Calculated properties

V2GaC (P63/mmc), +3% biaxial strain in the (0001) plane | r2SCAN (remark: without LO-TO splitting) | top zone-centre optical mode 665 1/cm
Al1 Ba1 Zn2 (No. 166) | PBEsol (remark: without LO-TO splitting) | top zone-centre optical mode 286 1/cm
Ag2 In1 Ti1 (No. 10) | PET-OMat-S (machine-learned potential) (remark: without LO-TO splitting) | top zone-centre optical mode 208 1/cm
C1 Ir2 (No. 58) | PBEsol (remark: without LO-TO splitting) | top zone-centre optical mode 660 1/cm
Mg6ZnSe3Te4 (R3m) | PET-MAD-S 1.6 (machine-learned potential) (remark: without LO-TO splitting) | top zone-centre optical mode 321 1/cm
Ag1 Cs2 Li1 O4 Th1 (No. 8), with the lattice vectors of Rb2LiAgThO4 | r2SCAN (remark: without LO-TO splitting) | top zone-centre optical mode 620 1/cm
Mg2 Se3 Sr1 (No. 71), with the lattice vectors of CaMg2Se3 | r2SCAN (remark: without LO-TO splitting) | top zone-centre optical mode 264 1/cm
Br1 Cs3 O4 S1 (No. 215) | vdW-DF2 (remark: without LO-TO splitting) | top zone-centre optical mode 888 1/cm
Ca1 O3 Pd1 (No. 148) | PBEsol (remark: without LO-TO splitting) | top zone-centre optical mode 639 1/cm
Ga5 In3 S3 Se5 (No. 156), +0.75% (0001) biaxial strain | r²SCAN+D3(BJ) (remark: without LO-TO splitting) | top zone-centre optical mode 316 1/cm
In2 N7 Sc3 Y2 (No. 160), -3% (0001) biaxial strain | r2SCAN (remark: without LO-TO splitting) | top zone-centre optical mode 660 1/cm
Ge3 Hg4 S4 Sn1 (No. 156) | PET-OMAD-S (machine-learned potential) (remark: doubtful: it relaxed to a cell whose proportions differ from the given one's by over 8%; without LO-TO splitting) | top zone-centre optical mode 251 1/cm
Bi2 In1 O1 Sc1 (No. 123) | HSE06 (remark: without LO-TO splitting) | top zone-centre optical mode 505 1/cm
In2GaN3 (Imm2) | r2SCAN (remark: without LO-TO splitting) | top zone-centre optical mode 630 1/cm
half-Heusler ScAuSn (No. 216), under 3 GPa pressure | PBEsol (remark: without LO-TO splitting) | top zone-centre optical mode 220 1/cm
Ca1 O6 Pb2 Pt1 (No. 65), under 7.5 GPa pressure | r2SCAN (remark: without LO-TO splitting) | top zone-centre optical mode 664 1/cm
Ge1 Hf1 Ir1 Li1 (No. 216) | PET-MAD-S 1.6 (machine-learned potential) (remark: without LO-TO splitting) | top zone-centre optical mode 362 1/cm
Hf1 S1 Se1 (No. 156), under 8 GPa pressure | r²SCAN+D3(BJ) (remark: without LO-TO splitting) | top zone-centre optical mode 360 1/cm
K1 O6 Sr1 Ti2 (No. 123) | HSE06 (remark: without LO-TO splitting) | top zone-centre optical mode 739 1/cm
As1 Au2 O8 P1 Sr2 (No. 38) | PBEsol (remark: without LO-TO splitting) | top zone-centre optical mode 991 1/cm
Cd1 H6 Ir1 Na1 (No. 216), under 2.5 GPa pressure | HISS+SOC (remark: without LO-TO splitting) | top zone-centre optical mode 2200 1/cm
S4 Te2 Zr3 (No. 164), +0.5% (0001) biaxial strain | rVV10 (remark: without LO-TO splitting) | top zone-centre optical mode 301 1/cm
Br2 I1 Rb1 (No. 166) | HSEsol (remark: without LO-TO splitting) | top zone-centre optical mode 173 1/cm
K1 Li1 O6 Ta2 (No. 25) | PBEsol (remark: without LO-TO splitting) | top zone-centre optical mode 861 1/cm
Mg1 Rh1 Zr2 (No. 99), uniaxial strain ε = +0.5% along [110] | r2SCAN (remark: without LO-TO splitting) | top zone-centre optical mode 284 1/cm
VSbO5 (C2/c) | r2SCAN (remark: without LO-TO splitting) | top zone-centre optical mode 961 1/cm
Al1 As1 In1 P1 (No. 25), +1% (001) biaxial strain | r2SCAN (remark: without LO-TO splitting) | top zone-centre optical mode 393 1/cm
Au1 Cu4 In1 (No. 156) | PBEsol (remark: without LO-TO splitting) | top zone-centre optical mode 240 1/cm
C2 Nb1 V2 (No. 166) | PET-MAD-S 1.6 (machine-learned potential) (remark: without LO-TO splitting) | top zone-centre optical mode 618 1/cm
Cu2 Se2 Sr1 (No. 139) | PBEsol (remark: without LO-TO splitting) | top zone-centre optical mode 188 1/cm
Ge3As4 (Fd-3m) | PET-OMat-S (machine-learned potential) (remark: without LO-TO splitting) | top zone-centre optical mode 218 1/cm
Hg3 Pt1 Sn8 (No. 221), with the lattice vectors of Zn3PtSn8 | HSE06 (remark: without LO-TO splitting) | top zone-centre optical mode 158 1/cm